| compound | symmetry | system | theory | remark | result |
|---|---|---|---|---|---|
| Al(111) (clean surface) | - | Si atom (bonded to 4 O) of intact adsorbed Si(OEt)4, adsorbed at a surface density of 0.91 × 10¹⁴ per cm² | RPBE ΔSCF on r2SCAN+rVV10 geometries | its lab check passed, but had no case like this; the hole is probably overscreened in this small cell | EB(Si 2p3/2) (EF = 0, calibrated to one experimental line) 103.59 eV |
| extra scandium atom in organosilicate glass (SiCOH) in which every Si bears one methyl group | - | charge state q = +1, electron chemical potential at midgap, average over the cells' most stable sites | HSE06 on r2SCAN geometries | not checked against measurements; the glass is a bond-switching model | formation energy with μ_Sc set to the energy of an isolated Sc atom -3.94 eV |
| AlN(10-10) (clean surface) | - | surface Al atom (bonded to 3 N, and to O of the adsorbate; level with the adsorbate-free surface's top heavy atom; Al-N 1.78 to 1.87 Å, Al-adsorbate O 1.97 Å) beside intact adsorbed CoCp(CO)2, adsorbed at a surface density of 1.08 × 10¹⁴ per cm² | HSE06 ΔSCF on r2SCAN+rVV10 geometries | its lab check passed, but had no case like this | aluminum 2p3/2 core-electron binding energy shift (ΔCEBE) from the same level in the substrate 0.61 eV |
| InAlP2 | P-4m2, no. 115 | Pt_In | r2SCAN with HSE06 band edges | a charge may not be stable | highest stable charge q 2 e |
| uncovered GaAs (110) crystal face | - | etch step *GaCl + Cl2(g) → *GaCl-Cl + Cl (on 1 As), where Cl is shared with Ga (Cl2 splitting its Cl-Cl bond; once the site has reacted with 1 Cl2), cell area 1.35 nm² | r2SCAN+rVV10 | - | ZPE(adsorbed reactant state) − ZPE(separated reactants) 0.01 eV; zero-point term in the energy of reaction, referenced to the separated reactants 0.02 eV |
| the aqueous equilibrium [Co(C4H4O6)(H2O)4]⁺ ⇌ [Co(C4H3O6)(H2O)3] + H2O + H⁺ | - | ligand, in any protonation state: L-tartrate | ωB97M-V/SMD//B3LYP-D4 with no outer waters and a literature proton hydration energy | this method missed its lab check; the method's mean absolute error on like measurements is 4.1 log units | acidity constant pK_a at 25 °C -4.0; ΔrG⦵(25 °C) -22.7 kJ mol⁻¹ |
| hydroxylated monoclinic HfO2(-111), with 2.3 terminal OH and 2.3 bridging OH per nm² | - | band of the bend of OH bonded to Al and Hf (the higher in wavenumber of 2 such; one mode per cell) at the reacting site after the step O-H* + AlMe3 → O-AlMe2* + CH4, 1.3 nm² cell | r2SCAN+rVV10 | not checked against measurements; the product may have lower forms | out-of-plane IR intensity per cell 81 km/mol |
| MgO(100) (clean surface) | - | O atom (bonded to H and C, and to Mg of the surface; donating an H bond to O) of intact adsorbed hexafluoroacetylacetone (enol), adsorbed at a surface density of 0.71 × 10¹⁴ per cm² | PBEsol ΔSCF on r2SCAN+rVV10 geometries | its lab check passed, but had no case like this; at best metastable, as a reacted form is lower; a bond of the surface opens | EB(O 1s) (adsorbate-free surface E_vac = 0, calibrated to one experimental line) 536.95 eV; oxygen 1s core-electron binding energy shift (ΔCEBE) from the same level in the substrate 2.91 eV |
| isolated C adatom on the bare RuO2(110) surface | - | - | rev-vdW-DF2 | not checked against measurements; the adatom is metastable, as it's lower once it enters or rearranges the surface | adatom binding energy relative to the free atom (negative = bound) -6.011 eV |
| La,F-codoped polar orthorhombic Hf0.5Zr0.5O2 (Pca2₁) with La on 3.12% of cation sites and F on 1.56% of anion sites | - | zero stress, one Zr16Hf15LaO63F SQS supercell, coherent switching path through the t-phase | DFT (LDA) | not checked against measurements | activation barrier for ferroelectric switching 52.0 meV per formula unit; E_reversed − E_initial (dopants fixed in place) 3.0 meV per formula unit; spontaneous polarization Ps (half the switched charge along c) 54.0 μC/cm2 |
| a-In-Ga-O (cation ratio In:Ga = 1:5) | - | O atom (of a hydroxyl; neighbours Ga at 1.86 Å (which has 5 O), In at 2.26 Å (6 O); H at 0.982 Å; 0.98 Å from the defect) at interstitial H (charge +1; as a hydroxyl; nearest metals Ga at 2.3 Å, Ga at 2.5 Å, Ga at 2.7 Å, In at 2.9 Å and In at 3.1 Å), broadened by 1 eV, energy scale aligned to the experimental peak of ZnO | LAK with a full core hole on r2SCAN geometries | not checked against measurements; a learned potential made the glass | absorption cross-section at the only O K-edge peak 1.05 Mb |
| Mn-doped InGaZnO4 (R3m, 11.1% of Ga sites substituted, 1.4×10²¹ cm⁻³) | - | crystalline, Ga and Zn in distinct layers, ordered neutral dopants, lattice constants fixed at pristine r2SCAN values, SOC neglected | TASK on r2SCAN geometries | not checked against measurements; other states lie between the host-like edges | calculated change in the gap between the host-like VBM and CBM on doping 0.080 eV |
| β-Ga2O3 (C2/m) with Tl on 1.67% of the Ga sites (6.3×10²⁰ cm⁻³) | - | periodic array of neutral dopants, site beside 6 O, at the undoped r2SCAN lattice, site symmetry m, no spin-orbit coupling | TASK on r2SCAN geometries | not checked against measurements; another form is close in energy, and other methods may prefer it | dopant-induced shift of the lowest CBM sublevel -0.149 eV; spectral weight of the lowest level formed by splitting of the conduction band edge Ec 92 %; energy of the second-lowest split conduction-band-edge level in the doped crystal relative to the undoped edge 1.100 eV; spectral weight of the second-lowest CBM-derived level 8 % |
| α-Bi2Se3 | - | B_i | DFT-HSE06 | a lower state may be missing; spin-orbit coupling matters here, and is left out; this method missed its lab check | (3+/1+) CTL above the VBM 0.80 eV; (3+/1+) CTL below the CBM 0.03 eV |
| HfZrO4 | Pc, no. 7 | nearest-neighbor Va_O–La_Zr pair, O site, 1 Hf + 2 Zr neighbours at a mean 2.11 Å, net moment 0 μB at charge +1 and 1 μB at charge 0 | DFT-r2SCAN | such values missed their lab check | E_rel (q = +1, from the q = 0 geometry) 1.04 eV; Huang–Rhys factor on the q = +1 potential energy surface, starting from the q = 0 structure 31; ħΩ (charge +1, +1/0 configuration coordinate) 27 meV; E_rel (q = 0, from the q = +1 geometry) 1.06 eV; Huang–Rhys factor on the q = 0 potential energy surface, starting from the q = +1 structure 30; ħΩ (charge 0, +1/0 configuration coordinate) 29 meV |
| a-SiOₓ with x = 1.5 and one extra Ni atom | - | charge state q = -1, electron chemical potential at midgap, average over the cells' most stable sites | PBEsol on r2SCAN geometries | not checked against measurements; the glass is a bond-switching model | dissolution energy relative to bulk Ni 2.24 eV; formation energy with μ_Ni set to the energy of an isolated Ni atom -3.22 eV |
| quartz (SiO2) | P3221, no. 154 | nearest-neighbor Cu_i–Ge_Si pair, charge 0, spin 1/2, about C1 symmetry, nucleus: Ge with 4 O at 1.76 to 2.09 Å and 1 Cu at 2.33 Å, part of the defect, 2.33 Å from the atom with the most spin | DFT-HSE06 | this charge is never the stable one; the isotropic part lacks core polarization | smallest-magnitude principal value of the ⁷³Ge hyperfine tensor -428 MHz; ⁷³Ge A-tensor principal component (second largest in magnitude) -430 MHz; ⁷³Ge A-tensor eigenvalue of largest magnitude -460 MHz |
| (1-102) face of alpha-phase Al2O3, hydroxylated to 4.1 terminally bound and 4.1 bridge-bonded OH per nm² | - | C atom (bonded to 3 H and C) of intact adsorbed EtOH, adsorbed at a surface density of 0.82 × 10¹⁴ per cm² | r2SCAN ΔSCF on r2SCAN+rVV10 geometries | - | EB(C 1s) (adsorbate-free surface E_vac = 0, calibrated to one experimental line) 290.34 eV |
| the gas-phase ion-pair formation e⁻ + Mg(NEtMe)2 → Mg(NEtMe)⁻ + NEtMe⁺ (rearranged) + e⁻ | - | - | r2SCAN-D4//ωB97X-D3(BJ) | not checked against measurements | Eth (thermochemical, 0 K) 7.08 eV |
| O_i near the SiO2/Si(001) interface in model 3 | - | 0.1 Å into Si from interface 1, 2 Si bonds at q = 0, 2 Si bonds at q = -2 | DFT-r2SCAN | one site in one model; shallow levels aren't counted | defect charge stable across the Si bandgap 0.00 e |
| reaction cyclo[C(CHC)CCHCHCH]* → cyclo[CCCHCHCH]* + CHC* on Al-terminated Ni2Al3(10-11) | - | - | RPBE//rev-vdW-DF2 | - | activation energy from the adsorbed reactant 1.72 eV |
| cubic BAs | F-43m, no. 216 | Bi_B, lowest-energy structure taken separately for each charge | DFT-HSE06 | not checked against measurements | elastic dipole P at charge +2, Fermi level at the valence band maximum, with Pij = P δij (positive for expansion of the host) 25.8 eV |
| wurtzite GaN | P63mc | P on N's site next to P on N's site, charge 0, Cs symmetry | PBEsol at r2SCAN's lattice | - | average P–Ga bond length over 4 bonds to the defect P 2.200 Å |
| amorphous Ga-Zn oxide (Ga:Zn = 1:1) | - | O atom (bonded to 2 Ga and 1 Zn; to 2 Ga and 2 Zn without the defect; 3.00 Å from the defect) at interstitial H (charge +1; as a hydroxyl; nearest metals Ga at 2.4 Å, Zn at 2.6 Å, Zn at 2.9 Å, Ga at 3.2 Å and Zn at 3.2 Å) | HSE06 on r2SCAN geometries | such values missed their lab check; a learned potential made the glass; includes a lasting rearrangement of the glass | nuclear quadrupole coupling constant C_Q of ¹⁷O 5.38 MHz |